Compound, Symmetry, Theory, Density [g/cc], Average nearest-neighbor distance [Å], Unit-cell edge length a [Å], Cell parameter along the c axis [Å], Average distance from Co to its 12 nearest neighbors [Å], Average distance from Ru to its 12 nearest neighbors [Å]
Ir₈CoRu, P4/m, DFT (r2SCAN), 20.48, 2.672, 6.018, 3.802, 2.681, 2.689